DFT results

Calculations on WTaKN4 (I-4, no. 82) (temperature: 300, bands: hse06, carriers: holes, doping: 19) with AMSET (r2SCAN's bands fitted to HSE06's, with spin-orbit coupling) yield a Fröhlich scattering fraction for holes in the impurity-free crystal at room temperature of 68 %, a hole POP scattering rate at room temperature (undoped crystal) of 47.0 per ps and a Seebeck coefficient calculated with AMSET at room temperature and a hole concentration of 10¹⁹ cm⁻³ of 338 μV K⁻¹.